| Crystal | Symmetry | System | Theory | Density of states N(E) averaged over approximately E_F ± 0.4 eV [states/eV per atom] |
|---|---|---|---|---|
| Cu4Sr2AsSb3 | #115 | neutral vacancy on the Cu sublattice (V_Cu) (site 2 of 3), 30-atom cell | vdW-DF-cx | 0.337 |